[HSE] Ca₃PBr₃ in P2₁/m: theoretical direct gap Eg^dir = 2.59 eV, theoretical Eg^SOC = 2.58 eV
[r²SCAN+rVV10] Ba₅Bi₂OS in P4/mmm: theoretical direct gap Eg^dir = 0.76 eV, theoretical Eg^SOC = 0.24 eV